First-principles data

Within r2SCAN, Cs2MgBr4 (space group I4/mmm) is found to have a volume of 37.1 Å³/atom.

LiMgTeI (space group R3m) was studied in PBEsol, where its volume equals 32.8 Å³/atom.

Within OFR2, CuLuSe2 (space group P3m1) is found to have a volume of 25.4 Å³/atom.

Within r2SCAN+rVV10, TiMoSTe3 (space group Cm) is found to have a volume of 24.7 Å³/atom.